adsorbate-free W (110) facet, surface W atom (bonded to 10 W, and to O of the adsorbate; 0.1 Å above the adsorbate-free surface's top heavy atom) beside intact adsorbed H2O2, θ = 0.88 nm⁻²; r2SCAN on r2SCAN+rVV10 geometries (remark: at best metastable, as a reacted form is lower); initial-state Bader charge of W (no core hole): 0.21 e; atoms-in-molecules (AIM) charge on W with the core vacancy present and its charge counted: -0.37 e